First-principles data

Cu₃AsSe₄ [P4̄3m], -1% strain applied along the [001] axis by r²SCAN -> atomic volume 21 Å³/atom
Ca4Zn2N2AsP [Pm] by HSE06 -> atomic volume 19 Å³/atom